First-principles data

* RuAl (Pm-3m), dissolved Os, rich limits set by the pure elements or spontaneous vacancies, ignoring other compounds: PBEsol on r2SCAN geometries (remark: the same calculation in r2SCAN missed its lab check; this route is in doubt) Q (V_Al mechanism, equilibrium, Ru-rich, from the most stable site) 6.64 eV, Al-rich equilibrium activation enthalpy of diffusion via V_Al, with its most stable site as the zero of energy 10.41 eV